polar orthorhombic (Pca21) Hf0.5Zr0.5O2 with Co on 9.38% of the cation sites and compensating vacancies on 4.69% of the O sites, stress-free, one quasi-random Zr15Hf14Co3O61 cell / r2SCAN+rVV10 / average effective coordination number of Co: 5.2 / average length of bonds to Co: 2.097 Å / average effective coordination number of Hf: 6.4 / average length of bonds to Hf: 2.115 Å / average effective coordination number of Zr: 6.6 / average length of bonds to Zr: 2.138 Å